Simulation summary

(100)-oriented TiMo6 surface (space group #69), 7.8 Å film by HSE06 → density of electronic states g(E) within roughly 0.2 eV on either side of the Fermi level 0.714 states/eV per atom
potassium hexahydridosilicate (K2SiH6) (space group #164) by PBEsol → lowest optical phonon frequency at Γ (imaginary shown as negative) 114.1 1/cm
(001)-oriented Ni8Sn2Sb surface (space group #71), 16.4 Å film by rev-vdW-DF2 → work function 4.75 eV
CsO3Br (space group R3m), (11-20) surface, 16.1 Å film by PBEsol → ionization energy 6.60 eV